Calculated properties

compound	case	functional	remark	E_seg vs. the same defect in bulk Si (negative = bound) [eV]
diffusion of the B interstitial or interstitialcy along the Σ9 (221)[1-10] symmetric tilt grain boundary in diamond-cubic Si	defect charge state 0	DD-PBE0	not checked against measurements; its electronic state is unsure	-1.06